According to HSE06 hybrid DFT, the (110) surface of Mn2Ni4Zn3 (C2/m) (9.9 Å film) (remark: doubtful: it includes the strain energy of another functional's geometry) has a specific surface energy of 1.58 J m-2.
According to r²SCAN+SOC, C6Hf5Sc(0 1 0) surface (C2/m) (9.8 Å film) (remark: doubtful: it includes the strain energy of another functional's geometry) has a specific surface energy of 3.73 J m-2.
According to BLYP, PdRh3(1 1 0) surface (P4/mmm) (7.6 Å film) (remark: doubtful: it includes the strain energy of another functional's geometry) has a specific surface energy of 1.48 J m-2.
According to r2SCAN meta-GGA, the (11-20) surface of In2TeSe (R-3m) (6.4 Å film) has a specific surface energy of 0.32 J m-2.
According to MACE-MPA-0 (machine-learned potential), wolframite-type indium vanadate(0 0 1) surface (P2/c) (4.9 Å film) has a specific surface energy of 0.58 J m-2.
According to r2SCAN meta-GGA, NiPtZn3(1 1 0) surface (C2/c) (8.2 Å film) has a specific surface energy of 1.49 J m-2.
According to DFT (PBEsol), SeTeTlY(11-20) surface (P-6m2) (10.5 Å film) has a specific surface energy of 0.54 J m-2.
At the DFT (PBEsol) level, AsBi2Te(10-10) surface (R-3m) (3.9 Å film) shows a specific surface energy of 0.45 J m-2.
According to N12, strontium tellurate(0 0 1) surface (C2/c) (8.2 Å film) has a specific surface energy of 0.79 J m-2.
At the HSE06 hybrid DFT level, lanthanum diantimonide(1 0 0) surface (P4/nmm) (13.6 Å film) (remark: doubtful: it includes the strain energy of another functional's geometry) shows a specific surface energy of 0.34 J m-2.
At the DFT-LDA level, GeY(0 0 1) surface (I4_1/amd) (10.6 Å film) (remark: doubtful: it includes the strain energy of another functional's geometry) shows a specific surface energy of 1.11 J m-2.
At the HSE06 hybrid DFT level, B3TaTi(0 0 1) surface (Cmcm) (6.1 Å film) (remark: doubtful: it includes the strain energy of another functional's geometry) shows a specific surface energy of 4.05 J m-2.